RPBE//r2SCAN+rVV10 predicts that the etch step *RuF4 + *F → RuF5(g) (the Ru is an adatom, and takes F from the terrace) on Ru(0001) with 1.0 F/nm² on the terrace (1.01 nm² supercell) (remark: not checked against measurements; its electronic state is in doubt) has a reaction energy with the product kept adsorbed in its lowest-energy geometry found of 0.22 eV.
optB88-vdW//rev-vdW-DF2 gives CNH₂(ads) → CNH(ads) + H(ads) on the Mo(110) surface (remark: not checked against measurements) a ΔE of reaction with adsorbates at infinite separation of -0.62 eV.